{"compound": "Ru(0001) with H at 1 ML in the fcc hollows compared to a-SiO2 with 4.1 surface OH per nm²", "system": "initial uptake of tetrakis(ethylmethylamido)hafnium with no inhibitor, precursor at 10 Pa", "method": "transition-state theory on rev-vdW-DF2//r2SCAN+rVV10 (no better than guessing on published processes)", "remark": "this method missed its lab check on sticking probabilities; first steps on ideal surfaces, not a film's selectivity; one patch of a glass that a learned potential made; the slab has a lower form; this approach missed its lab check on selectivity; uptake on H-covered Ru may be too high; uptake on SiO2 may be too high", "log10 of the uptake rate on H-covered Ru over that on SiO2 (150 °C)": -7.3, "log10 of the uptake rate on H-covered Ru over that on SiO2 (250 °C)": -7.3, "log10 of the uptake rate on H-covered Ru over that on SiO2 (350 °C)": -7.2}